| Crystal | Space group | Functional | Result |
|---|---|---|---|
| monoclinic SrMgB2O5 | P2_1/c | r2SCAN | elastic tensor component C46 -16.8 GPa |
| hexagonal MgZrZn4 | P6/mmm | r2SCAN | elastic tensor component C11 195 GPa; elastic tensor component C12 44.7 GPa; elastic tensor component C13 30.3 GPa; elastic tensor component C33 132 GPa; elastic tensor component C44 32.7 GPa |